- Hg3BeTe4 [P-43m, no. 215]: r2SCAN+rVV10 mean Bader basin volume (Hg) 29.3 Å³, mean Bader basin volume (Be) 3.3 Å³, mean Bader basin volume (Te) 39.6 Å³
- Y3Rh2Au [P4/mmm, no. 123]: DFT (r2SCAN) elastic constant (C11) 148 GPa, elastic constant (C12) 91.6 GPa, elastic constant (C13) 82.7 GPa, elastic constant (C33) 154 GPa, elastic constant (C44) 33.7 GPa, elastic constant (C66) 33.0 GPa
- Zr2GaC [R3m]: DFT (r2SCAN) absorption of a small sphere in water (400 to 700 nm) 14 μm²/μm³, absorption of a small sphere in water (700 to 1350 nm) 7.0 μm²/μm³
- Ir3PdSi4 [Pm, no. 6]: DFT (r2SCAN) bulk modulus 211 GPa
- C10H8CdN6S2 [Cmce, no. 64]: r2SCAN+rVV10 hole mass (along c) 2.0 m_e, hole mass (along b) 7.9 m_e, hole mass (along a) 37 m_e
- PdCrF6 [P-1, no. 2]: r2SCAN+U mean spins with what they induce (Pd) 1 μB, mean spins with what they induce (Cr) 3 μB
- V2NiGe [P4/mmm]: DFT (r2SCAN) field gradient Vzz (V) -2.34 ×10²¹ V/m², field gradient's asymmetry (V) 0.98, quadrupole coupling size (V) 2.94 MHz, highest NQR line (V) 0.565 MHz, field gradient Vzz (Ni) -4.56 ×10²¹ V/m², field gradient's asymmetry (Ni) 0.00
- TaNiIrAl [F-43m]: DFT (r2SCAN) nearest neighbours (Ni–Al) 2.65 Å, nearest neighbours (Ta–Ir) 2.65 Å, nearest neighbours (Ta–Ni) 2.65 Å
- ScPt5P [P4/mmm, no. 123]: DFT (r2SCAN) volume 15.5 Å³ per atom
- W2Fe3Co [P6_3/mmc, no. 194]: r2SCAN+SOC magnetic anisotropy constant -6.73 MJ/m³, magnetic anisotropy energy -0.80 meV per magnetic atom, spin magnetisation 1.43 T
- Cu3MgScSe4 [P-43m, no. 215]: DFT (r2SCAN) mean Bader basin volume (Cu) 16.3 Å³, mean Bader basin volume (Mg) 6.7 Å³, mean Bader basin volume (Sc) 10.6 Å³, mean Bader basin volume (Se) 32.6 Å³
- Sn3S4 [R-3m, no. 166]: r2SCAN+rVV10 formation energy -0.43 eV per atom
- BaIrH5 [Pna2_1, no. 33]: DFT (r2SCAN) calculated least direct gap with spin-orbit coupling 2.69 eV
- Hf2TiNi2Pd2As4 [Pm, no. 6]: DFT (r2SCAN) plasma frequency 1.14 eV, rms Fermi velocity 2.48 ×10⁵ m/s, resistivity times mean free path 102 ×10⁻¹⁶ Ω m², lowest plasma frequency 1.02 eV, highest plasma frequency 1.28 eV, resistivity times mean free path along best axis 83.3 ×10⁻¹⁶ Ω m²
- Ga2SeS2 [I41md]: r2SCAN+rVV10 hole mass (in the ab plane) 1.9 m_e, hole mass (along c) 2.6 m_e
- Mg3Ag2Ga [P4/mmm, no. 123]: DFT (r2SCAN) plasma frequency 7.59 eV, rms Fermi velocity 12.2 ×10⁵ m/s, resistivity times mean free path 11.0 ×10⁻¹⁶ Ω m², lowest plasma frequency 7.29 eV, highest plasma frequency 7.73 eV, resistivity times mean free path along best axis 10.6 ×10⁻¹⁶ Ω m²
- β-palladium(II) chloride: r2SCAN+rVV10 electron effective mass 2.20 electron masses
- ordered Ba0.5Sr0.5Fe2O4 [Cmc2_1, no. 36]: r2SCAN+U electron effective mass 39.00 electron masses
- Ag5ZnAl6 [C2/m, no. 12]: DFT (r2SCAN) colour CIELAB (L*) 89, colour CIELAB (a*) 2, colour CIELAB (b*) 2, colour CIELAB (C*) 3
- K2YAcTe4 [P2/m]: r2SCAN shifted to the HSE06 gap+SOC refractive index at 589 nm (perpendicular to the ab plane) 2.51, refractive index at 589 nm (along b) 2.76, refractive index at 589 nm (along a) 2.79
- C20H22CdN8O6 [P-1]: r2SCAN+rVV10 energy above hull 315 meV/atom, cohesive energy 4.75 eV/atom, density 1.78 g/cm³
- Pb(AsF6)F [P-1, no. 2]: r2SCAN+rVV10 elastic constant (C24) -10.3 GPa, elastic constant (C25) 1.2 GPa, elastic constant (C26) 3.6 GPa, elastic constant (C34) -2.2 GPa, elastic constant (C35) -7.1 GPa, elastic constant (C36) 1.6 GPa
- Tl2In2CrCl6 [C2/m]: r2SCAN+U+rVV10 electron mass (at 2° from the normal to the ab plane) 4.2 m_e, electron mass (along b) 7.0 m_e, electron mass (at 2° from a) 16 m_e
- LaPd2Pt3 [P6/mmm, no. 191]: DFT (r2SCAN) width of hyperbolic range 0.00 eV, mean interband ε2 from 800 to 2500 nm 33
- V2RhAl2 [I4/mmm]: DFT (r2SCAN) plasma frequency 3.95 eV, rms Fermi velocity 3.99 ×10⁵ m/s, resistivity times mean free path 13.6 ×10⁻¹⁶ Ω m², lowest plasma frequency 2.59 eV, highest plasma frequency 4.48 eV, resistivity times mean free path along best axis 10.8 ×10⁻¹⁶ Ω m²
- LaAu2InGa [P4/nmm, no. 129]: DFT (r2SCAN) absorption of a small sphere in water (400 to 700 nm) 21 μm²/μm³, absorption of a small sphere in water (700 to 1350 nm) 5.8 μm²/μm³
- Sr4Nb3MoO12 [Im-3m, no. 229]: r2SCAN+U elastic constant (C11) 341 GPa, elastic constant (C12) 98.0 GPa, elastic constant (C44) 67.3 GPa
- C14H8AgN3O3 [P-1, no. 2]: r2SCAN+rVV10 volume 10.9 Å³ per atom
- Zr2FeCo3 [P6_3/mmc, no. 194]: DFT (r2SCAN) states at the Fermi level per eV per atom of its element (Zr 4d) 0.64, states at the Fermi level per eV per atom of its element (Fe 3d) 0.34, states at the Fermi level per eV per atom of its element (Co 3d) 0.73
- C9H3F5O2 [P-1, no. 2]: r2SCAN+rVV10 electron effective mass 7.00 electron masses
- V2MnNi9 [P4/mmm, no. 123]: DFT (r2SCAN) quadrupole coupling size (Mn) 4.46 MHz, highest NQR line (Mn) 1.34 MHz
- ordered ScGa0.5Al0.5 [P4/mmm, no. 123]: DFT (r2SCAN) mean Bader basin volume (Sc) 12.4 Å³, mean Bader basin volume (Ga) 25.1 Å³, mean Bader basin volume (Al) 25.6 Å³